[rev-vdW-DF2] reaction Ni(tmeda)Cl2* → NiCl2* + tmeda* on Al-terminated Ni2Al3(10-11), tmeda: tetramethylethylenediamine (remark: this method missed its lab check; it probably has a faster way to split; no saddle, and the path may rise further): maximum energy along the proposed reaction path, relative to the adsorbed reactant = 0.37 eV, apparent activation energy along the proposed path, relative to the reactant in the gas phase = -4.54 eV
[HSE06 ΔSCF on r²SCAN geometries] tetragonal strontium titanium trioxide, tantalum at the titanium position (TaTi), charge +1, atom: Sr with 12 O at 2.65 to 2.89 Å, 3.4 Å from the defect (remark: such values missed their lab check, which had only other elements): Sr 3d core-level shift relative to the perfect crystal = 0.06 eV
[rev-vdW-DF2] adlayer of atomic Cu on Al/Cu-terminated θ-CuAl2(101), surface cell area 1.41 nm² (remark: not checked against measurements; lies above a mixture of thinner and denser layers in rev-vdW-DF2): E_f per adsorbate at 2.1 nm⁻² (average, referenced to bulk Cu) = -0.06 eV
[r²SCAN] Pca2₁ HfO2 with 6.25% Gd on cation sites, compensated by vacancies on 1.56% of O sites, -2% biaxially strained (111) film, disorder represented by a single Hf30Gd2O63 SQS, concerted polarization flip, polar and spacer layers exchanging roles (remark: the same calculation in r2SCAN+rVV10 missed its lab check; real films switch at far lower fields): homogeneous-switching coercive field from the path's steepest slope, forward = 7.6 MV/cm, backward-switching intrinsic Ec, from the steepest gradient of the energy–polarization path = 9.6 MV/cm